formula; space group; system; method; minimum optical phonon frequency ω_min at the Γ point (imaginary modes negative) [cm⁻¹]
Mg₆Hf₂ZrIn₃; No. 12; at a pressure of 2 GPa; DFT (PBEsol); 77.92